We ran ωB97M-V/SMD//B3LYP-D4 on aqueous Si-O scission with HF as the etching species (Si(OSiH$_3$)F$_2$-OSiH$_3$ cluster for SiO$_2$) (no further explicit waters, etchant at 1 mol/L, associative path) (remark: this method missed its lab check; the change with temperature is unreliable) and found that its Gibbs energy barrier at 80 °C (largest rise from the reactants or any minimum reached first) is 114.9 kJ/mol and its log10 of the Eyring rate per bond in s⁻¹ (80 °C, 1 mol/L of etchant) is -4.1.
When the aqueous SiH(SiH$_3$)$_2$-H + OH⁻ reaction (Si-H cleavage, Si cluster model) (no further explicit waters, etchant at 1 mol/L, associative path) is calculated with ωB97M-V/SMD//B3LYP-D4 (remark: this method missed its lab check; the change with temperature is unreliable; with so few waters the separated reactants lie too high, so the etchant seems too reactive), the Gibbs energy barrier at 80 °C (largest rise from the reactants or any minimum reached first) is 41.7 kJ/mol and the log10 of the Eyring rate per bond in s⁻¹ (80 °C, 1 mol/L of etchant) is 6.7.
We ran ωB97M-V/SMD//B3LYP-D4 on the aqueous cleavage of the Y-O bond of Y(OH)2(H2O)-OSi(OH)3 (a cluster model of a silicate of Y) by acid hydrolysis with H3O⁺ (3 further explicit waters, etchant at 1 mol/L, hydrolysis) (remark: this method missed its lab check; the change with temperature is unreliable; the metal has fewer neighbors than in many solids, so may react far more easily than its film; the metal may hold too few waters; ωB97M-V's barriers on metals are below measured ones; forms with a further bridge, which can be much lower, were left out) and found that its Gibbs energy barrier at 80 °C (largest rise from the reactants or any minimum reached first) is 40.2 kJ/mol, its log10 of the Eyring rate per bond in s⁻¹ (80 °C, 1 mol/L of etchant) is 6.9, its Gibbs energy barrier at 160 °C (largest rise from the reactants or any minimum reached first) is 42.2 kJ/mol and its log10 of the Eyring rate per bond in s⁻¹ (160 °C, 1 mol/L of etchant) is 7.9.
When Si–O bond cleavage in Si(OSiH$_3$)$_2$(OH)-OSiH$_3$ (a cluster model of SiO$_2$) by aqueous F⁻ in the presence of NH$_4$⁺ (explicit solvation by 3 extra waters, 1 molar etchant in preassociated form, associative channel) is calculated with ωB97M-V/SMD//B3LYP-D4 (remark: this method missed its lab check; the change with temperature is unreliable), the Gibbs energy barrier at 80 °C (largest rise from the reactants or any minimum reached first) is 82.1 kJ/mol and the log10 of the Eyring rate per bond in s⁻¹ (80 °C, 1 mol/L of preassociated etchant) is 0.7.
We ran ωB97M-V/SMD//B3LYP-D4 on the aqueous cleavage of the Si-O bond of SiF-O at a corner of the cage Si4O6, whose other corners bear H (a cluster model of SiO2) by F⁻ (3 additional explicit water molecules, 1 M etchant, associative mechanism) (remark: this method missed its lab check; the change with temperature is unreliable; rough, as its top isn't a saddle) and found that its Gibbs energy barrier at 80 °C (largest rise from the reactants or any minimum reached first) is 53.3 kJ/mol and its log10 of the Eyring rate per bond in s⁻¹ (80 °C, 1 mol/L of etchant) is 5.0.
We ran ωB97M-V/SMD//B3LYP-D4 on the cleavage of the Sn–O bond by aqueous OH⁻ in the Sn(OH)$_3$-OSn(OH)$_3$ cluster model of SnO$_2$ (with 3 extra water molecules treated explicitly, 1 mol L⁻¹ etchant, via hydrolysis) (remark: this method missed its lab check; the change with temperature is unreliable; the metal has fewer neighbors than in many solids, so may react far more easily than its film; the metal may hold too few waters; ωB97M-V's barriers on metals are below measured ones; forms with a further bridge, which can be much lower, were left out) and found that its Gibbs energy barrier at 80 °C (largest rise from the reactants or any minimum reached first) is 45.2 kJ/mol and its log10 of the Eyring rate per bond in s⁻¹ (80 °C, 1 mol/L of etchant) is 6.2.
We ran ωB97M-V/SMD//B3LYP-D4 on the aqueous cleavage of the Zr-O bond of ZrF3-OZr(OH)3 (a cluster model of ZrO2) by HF with H3O⁺ (3 further explicit waters, etchant at 1 mol/L, its parts already together, a path on which the metal first binds the new group) (remark: this method missed its lab check; the change with temperature is unreliable; the metal has fewer neighbors than in many solids, so may react far more easily than its film; the metal may hold too few waters; ωB97M-V's barriers on metals are below measured ones; forms with a further bridge, which can be much lower, were left out) and found that its Gibbs energy barrier at 80 °C (largest rise from the reactants or any minimum reached first) is 60.1 kJ/mol and its log10 of the Eyring rate per bond in s⁻¹ (80 °C, 1 mol/L of preassociated etchant) is 4.0.
When OH⁻ attack on cluster-modeled low-k organosilicate (Si(OSiH$_3$)(CH$_3$)$_2$-OSiH$_3$) in water with Si-O bond rupture (3 additional explicit water molecules, 1 M etchant, associative mechanism) is calculated with ωB97M-V/SMD//B3LYP-D4 (remark: this method missed its lab check; the change with temperature is unreliable), the Gibbs energy barrier at 80 °C (largest rise from the reactants or any minimum reached first) is 74.4 kJ/mol and the log10 of the Eyring rate per bond in s⁻¹ (80 °C, 1 mol/L of etchant) is 1.9.